DFT results

rearranged form of bare monoclinic HfO2(001), then modified (O replaced by 2 Br: 2.8 per nm²), recoil ejection of HfBr2 from the surface, kick along the outward normal to the group HfBr2 as a whole with ligands that it shared with its neighbours, which has 3 Hf-O and 2 Br-Hf bonds to the surface and whose Hf lies 2.47 Å below the highest atom, 1.06 nm² cell at 0 K, one trajectory after a recoil of 11.77 eV, the departing fragment being the kicked atoms with any ligands that hung on them, less any that have broken away / r2SCAN molecular dynamics (remark: may be off, as the trajectory didn't conserve energy well) / normal kinetic energy of the departing fragment at 20.04 fs 10.17 eV / normal kinetic energy of the departing fragment at 44.04 fs 7.16 eV / normal kinetic energy of the departing fragment at 71.04 fs 4.71 eV / normal kinetic energy of the departing fragment at 104.04 fs 3.19 eV / normal kinetic energy of the departing fragment at 146.04 fs 1.86 eV / normal kinetic energy of the departing fragment at 203.04 fs 0.89 eV